First-principles data

[DFT (r2SCAN)] intermetallic RhAl (Pm3̄m), Si diffusing by the vacancy mechanism, starting from Si on Rh's site and a vacancy of Rh, whose lowest pair has Si moved to Al's site: QTAIM charge of Si in the ground-state configuration = 0.33 e, magnetic moment of the silicon atom in the minimum-energy configuration = 0 μ_B, relaxation volume in the lowest-energy state = -1.7 Å³, d_min(Si-Rh) in the lowest-energy configuration = 2.43 Å, d_min(Si-Al) in the lowest-energy configuration = 2.60 Å
[r2SCAN on r2SCAN+rVV10 geometries] Si(100)-(2×1), with one NH2 and one H on each dimer, and every NH2 on the same side of the row, surface Si atom (bonded to 2 Si, and to O and Ru of the adsorbate; 2.4 Å below the adsorbate-free surface's top heavy atom) beside reacted RuO4 (split into ORu (on Si) and 3 × O (on Si)), coverage 0.85 per nm² (remark: other products may be lower): Bader atomic charge q(Si) in the electronic ground state = 1.01 e, q_Bader(Si) with the core hole (hole charge included) = 0.06 e
[r2SCAN on r2SCAN+rVV10 geometries] GaN(0001) slab with a mixed top termination of 75% Ga–OH and 25% Ga–H₂O, Si atom (in Cl5Si2; bonded to 3 Cl and Si) of the adsorbed product of the step O-H* + Si2Cl6 → O-Si(SiCl3)Cl2* + HCl (SiCl3 = trichlorosilyl), coverage 0.95 per nm² (remark: the slab has an unscreened polarization field; the surface is metastable, as it has a lower form; the product may have lower forms): Bader atomic charge q(Si) in the electronic ground state = 2.17 e, q_Bader(Si) with the core hole (hole charge included) = 1.38 e, Bader electron gain ΔN of the adsorbate in response to core ionization (overestimates the transferred charge) = 0.12
[r2SCAN on r2SCAN+rVV10 geometries] clean Cu(100), Si atom (in H8NSi3; bonded to 3 H and N, and to Cu of the surface) of reacted trisilylamine (split into H8NSi3 (on Cu) and H (on Cu)), coverage 0.99 per nm² (remark: other products may be lower): Bader atomic charge q(Si) in the electronic ground state = 2.69 e, q_Bader(Si) with the core hole (hole charge included) = 1.76 e, Bader electron gain ΔN of the adsorbate in response to core ionization (overestimates the transferred charge) = 0.67
[r2SCAN on r2SCAN+rVV10 geometries] clean m-HfO₂(001), Si atom (bonded to 3 H and Si) of intact adsorbed Si2H6, coverage 0.95 per nm² (remark: the surface is metastable, as it has a lower form; at best metastable, as a reacted form is lower; a bond of the surface opens): Bader atomic charge q(Si) in the electronic ground state = 2.26 e, q_Bader(Si) with the core hole (hole charge included) = 0.84 e, Bader electron gain ΔN of the adsorbate in response to core ionization (overestimates the transferred charge) = 0.19
[DFT (r2SCAN)] zirconium carbide (ZrC) (Fm3̄m), diffusion of interstitial Si: q_Bader(Si) at the transition state = 1.67 e, magnetic moment of Si at the transition state = 0 μ_B, V_rel (saddle point) = 19.2 Å³, nearest silicon-carbon distance at the transition state = 1.76 Å, nearest silicon-zirconium distance at the transition state = 2.25 Å
[r2SCAN on r2SCAN+rVV10 geometries] clean β-Si₃N₄(0001) slab, surface Si atom (bonded to 3 N, and to F of the adsorbate; 0.2 Å below the adsorbate-free surface's top heavy atom; one of 3 alike) beside reacted ClF3 (split into Cl (on N) and 3 × F (on Si)), coverage 0.67 per nm² (remark: the surface is metastable, as it has a lower form; other products may be lower): Bader atomic charge q(Si) in the electronic ground state = 3.12 e, q_Bader(Si) with the core hole (hole charge included) = 3.14 e, range of initial-state Si 2p3/2 core-level shifts among like atoms (max − min) = 0.29 eV
[DFT (r2SCAN)] ZrSiO4 (I41/amd), La on Zr's site next to P on Si's site, charge -2, atom: Si with 4 O at 1.67 to 1.71 Å and 1 P at 2.30 Å, 2.3 Å from the defect: ground-state q_Bader(Si) = 3.13 e, shift in the QTAIM atomic charge of Si from its value in the defect-free crystal = -0.06 e